- C20H16Br4FeS8Se8 [P-1], -1% uniaxial strain along [010]: rVV10 first-shell H bond distance (max.) 1.100 angstrom
- C4H10N2O4 [#19], (001)-plane biaxial strain: -1.5%: HSE06+D3 first-shell H bond distance (max.) 1.093 angstrom
- C13H12N2O2 [P-1], at 3 GPa: rVV10 first-shell H bond distance (max.) 1.096 angstrom, volume strain εV -13.59 %
- C18H8B2N4O4 [#2], pressurized to 2 GPa: r2SCAN+D3(BJ) first-shell H bond distance (max.) 1.081 angstrom, volume strain εV -10.95 %
- Ge2H4O2SSe [#7], pressurized to 2 GPa: HSE06+D3 first-shell H bond distance (max.) 1.516 angstrom, volume strain εV -10.05 %
- C6H8O2 [C2/c], at 2 GPa: r2SCAN+D3(BJ) first-shell H bond distance (max.) 1.090 angstrom
- C8H10N2O6 [#1], +1.2% [100] uniaxial strain: r2SCAN+D3(BJ) first-shell H bond distance (max.) 1.097 angstrom, mean lateral strain ε_lat -0.392 %
- C17H22B10 [#2], pressurized to 2 GPa: r2SCAN+D3(BJ) first-shell H bond distance (max.) 1.183 angstrom, volume strain εV -10.62 %
- C6H11NSe5 [#1], pressurized to 2 GPa: HSE06+D3 first-shell H bond distance (max.) 1.498 angstrom, volume strain εV -12.35 %
- H4Hg2N2BrCl [#25], (001)-plane biaxial strain: +2.4%: HSE06 first-shell H bond distance (max.) 1.024 angstrom, out-of-plane strain normal to (001) -2.705 %
- C3H3N7S3 [P-1], at 4.5 GPa: HSE06+D3 first-shell H bond distance (max.) 1.091 angstrom, volume strain εV -20.21 %
- C9H5N [#2], (001)-plane biaxial strain: +0.75%: r2SCAN+D3(BJ) first-shell H bond distance (max.) 1.085 angstrom, out-of-plane strain normal to (001) -0.476 %
- C4H6Cl10Si4 [P-1], at 8 GPa: r2SCAN+D3(BJ) first-shell H bond distance (max.) 1.093 angstrom, volume strain εV -25.00 %
- C7H4Br2O [P21/m], +1.5% biaxial strain in the (010) plane: HSE06+D3 first-shell H bond distance (max.) 1.084 angstrom, out-of-plane strain normal to (010) -0.737 %
- C20H16Br2 [#2], (001)-plane biaxial strain: +0.8%: HSE06+D3 first-shell H bond distance (max.) 1.085 angstrom, out-of-plane strain normal to (001) -0.568 %
- C22H12N2O2S [P-1], at 0.5 GPa: rVV10 first-shell H bond distance (max.) 1.091 angstrom, volume strain εV -3.301 %
- C34H44 [#2]: HSE06+D3 first-shell H bond distance (max.) 1.098 angstrom
- C4H8N10O8 [#2], (001)-plane biaxial strain: -1.5%: r2SCAN+D3(BJ) first-shell H bond distance (max.) 1.033 angstrom, out-of-plane strain normal to (001) 1.633 %
- orthophosphoric acid (H3PO4) [#8], pressurized to 1 GPa: HSE06+D3 first-shell H bond distance (max.) 0.988 angstrom, volume strain εV -6.460 %
- C7H6ClNO2 [#2], pressurized to 3 GPa: HSE06+D3 first-shell H bond distance (max.) 1.086 angstrom, volume strain εV -14.34 %
- C26H34N4 [#2], pressurized to 2 GPa: HSE06+D3 first-shell H bond distance (max.) 1.103 angstrom, volume strain εV -10.85 %
- C3H3BrO2 [Cmc21], at 3 GPa: HSE06+D3 first-shell H bond distance (max.) 1.097 angstrom, volume strain εV -14.30 %
- C2H4N2O2 [#14], pressurized to 1.5 GPa: HSE06+D3 first-shell H bond distance (max.) 1.092 angstrom, volume strain εV -6.621 %
- C12H4I4O2S4 [#2]: r2SCAN+rVV10 first-shell H bond distance (max.) 1.082 angstrom
- C8H6N2O2Te4 [P-1], -2% biaxial strain in the (010) plane: r2SCAN+D3(BJ) first-shell H bond distance (max.) 1.091 angstrom
- C6H11AuCl2S3 [#19], -1% [001] uniaxial strain: HSE06+D3 first-shell H bond distance (max.) 1.096 angstrom
- C30H12O4 [#2], pressurized to 4 GPa: HSE06+D3 first-shell H bond distance (max.) 1.081 angstrom, volume strain εV -15.41 %
- C11H17NO3 [#1], -1.5% [001] uniaxial strain: rVV10 first-shell H bond distance (max.) 1.105 angstrom, mean lateral strain ε_lat 0.416 %
- C16H11N3 [P-1], at 1 GPa: HSE06+D3 first-shell H bond distance (max.) 1.083 angstrom, volume strain εV -7.229 %
- C4H20Cl6Ir2O6 [P-1]: r2SCAN+D3(BJ) first-shell H bond distance (max.) 1.090 angstrom
- C20H17N3O3 [#1], pressurized to 4 GPa: HSE06+D3 first-shell H bond distance (max.) 1.091 angstrom, volume strain εV -16.65 %
- C7H7N5O2S [P-1], at 1.5 GPa: r2SCAN+D3(BJ) first-shell H bond distance (max.) 1.082 angstrom, volume strain εV -8.339 %